When the coincidence interface of Ru(0001) with Ta-terminated WC-type TaN(0001) (matched at 16:13 surface cells, rotated by 13.9°, TaN strained by 2.2% and 2.2%) is calculated with RPBE (remark: not checked against measurements; an idealized interface), the work of cleaving inside the Ru, leaving its interfacial layer attached is 4.08 J/m².